First-principles data

the gas-phase dissociative electron attachment e⁻ + Ru(dmbd)(CO) → Ru(CO)⁻ + dmbd, dmbd: 2,3-dimethylbutadiene / ωB97M-V//ωB97X-D3(BJ) (remark: not checked against measurements) / thermochemical threshold energy at 0 K 1.61 eV